DFT results

Formula; Symmetry; Functional; Volumetric mass density [g/cc]; Decomposition energy (negative if stable) [meV per atom]; Crystal binding energy relative to isolated atoms [eV atom⁻¹]
PtSr2As2; Cmc2_1; r²SCAN; 6.72; 32; 4.19